{"formula": "Ta on Ru's site in amorphous Ru72B28", "case": "mean over sites", "xc": "PBEsol on r2SCAN geometries", "remark": "not checked against measurements; a learned potential made the glass; some hops differ from the host atom's; only 2 sites gave a value; sites were chosen for an easy hop of the host's atom", "solute–vacancy binding energy for an adjacent Ru vacancy (positive = attraction) [eV]": 0.21}